Simulation summary

- gas-phase electron-impact dissociative ionization e + WF(NH2) → W(NH2)⁺ + F + 2e: ωB97M-V//ωB97X-D3(BJ) (remark: not checked against measurements; a ground state's spin is unsure) thermochemical reaction threshold ΔE(0 K) 13.11 eV
- the gas-phase ion-pair formation e⁻ + ZrF4(C2H4) → ZrF4⁻ + C2H4⁺ + e⁻: PBE0-D3(BJ)//ωB97X-D3(BJ) (remark: not checked against measurements) thermochemical reaction threshold ΔE(0 K) 9.96 eV
- gas-phase dissociative electron attachment e⁻ + MoCl(NCMe)2 → Mo(NCMe)2 + Cl⁻, NCMe: acetonitrile: r²SCAN-D4//ωB97X-D3(BJ) (remark: not checked against measurements; an electronic state is unsure) thermochemical reaction threshold ΔE(0 K) 0.89 eV
- the gas-phase ion-pair formation e⁻ + CoBr(CO) → Co(CO)⁺ + Br⁻ + e⁻: ωB97M-V//ωB97X-D3(BJ) (remark: not checked against measurements) thermochemical reaction threshold ΔE(0 K) 7.48 eV
- gas-phase dissociative ionization e⁻ + Si(OH)2(OEt)2 → Si(OH)2(OEt) + OEt⁺ (rearranged) + 2 e⁻: B2GP-PLYP-D3(BJ)//ωB97X-D3(BJ) (remark: not checked against measurements) thermochemical reaction threshold ΔE(0 K) 11.57 eV
- gas-phase dissociative electron attachment e⁻ + SiMe(OH)3 → Si(OH)3 + CH3⁻: PBE0-D3(BJ)//ωB97X-D3(BJ) (remark: not checked against measurements) thermochemical reaction threshold ΔE(0 K) 4.06 eV
- gas-phase dissociative electron attachment e⁻ + Si2H5(NiPr2) → SiH3SiHN(CH(CH3)2)2 + H⁻, parent molecule: (diisopropylamino)disilane: B2GP-PLYP-D3(BJ)//ωB97X-D3(BJ) (remark: not checked against measurements) thermochemical reaction threshold ΔE(0 K) 3.02 eV
- gas-phase dissociative electron attachment e⁻ + HfCp(OH)3 → HfCp(OH)2 + OH⁻: B2GP-PLYP-D3(BJ)//ωB97X-D3(BJ) (remark: not checked against measurements) thermochemical reaction threshold ΔE(0 K) 3.64 eV